Computed values

Crystal	Case	Method	Length of the defect's N-Ge bond [Å]
monoclinic O2Zr	complex of a N-on-O substitution and a Ge-on-Zr substitution, net charge -1, oxygen site of coordination number 4, defect symmetry C1	HSE06 at r²SCAN's lattice	1.850